Simulation summary

compound  space group  system  method  largest displacement of a host atom [angstrom]
epsilon-ZrH2  I4/mmm  neutral hydrogen self-interstitial, 24-atom cell  r2SCAN  0.045